| Formula | System | Method | Remark | Nuclear quadrupole coupling constant C_Q of ¹⁷O [MHz] | EFG asymmetry parameter η |
|---|---|---|---|---|---|
| amorphous InGaZnO4 of low density (5.53 g/cm³) | O atom (bonded to 1 In, 1 Ga and 1 Zn; to 1 In, 1 Ga and 2 Zn without the defect; 3.99 Å from the defect) at interstitial H (charge +1; as a hydroxyl; nearest metals In at 2.6 Å, Ga at 2.6 Å, In at 3.0 Å, Ga at 3.0 Å and Zn at 3.5 Å) | r2SCAN meta-GGA | such values missed their lab check; a learned potential made the glass; includes a lasting rearrangement of the glass | 2.95 | 0.46 |